Formula, Case, Functional, h_As above the clean-surface top atomic plane [Å], off-site displacement of As [Å], Shortest As–Ti distance [Å], Shortest As–Si distance [Å], As Bader charge [e], Largest host-lattice atomic displacement u_max [Å]
arsenic replacing one silicon atom 2.8 Å beneath the C54-phase TiSi₂(131) surface terminated by silicon and titanium, unit cell with a < b < c, rev-vdW-DF2, -2.80, 0.02, 2.54, 2.57, -0.85, 0.16